Computed values

## Cs₂SCl₂Br₄ (space group I4/mmm, tetragonal)
SCAN results
formation enthalpy: -1.15 eV per atom

## Hg₂CdO₃ (space group Cmc2₁, orthorhombic), same cell size and shape as Hg₂ZnO₃
GGA-PBEsol results
calculated energy band gap: 0.29 eV

## Co₂In (space group C2/m, monoclinic)
MACE-MPA-0 (machine-learned potential) results
bulk modulus: 119 GPa

## HfZn₃Ga₃ (space group R-3m, rhombohedral)
GGA-PBEsol results
formation enthalpy: -0.19 eV per atom